First-principles data

| formula | symmetry | theory | remark | enthalpy of mixing ΔH_mix from the P2/m end members RuCo2NiSi8 and RuIr2NiSi8 [meV/atom] |
|---|---|---|---|---|
| RuCoIrNiSi8 | P2/m | DFT-PBE | doubtful: the cell and its end members may not have kept one structure | -4.403 |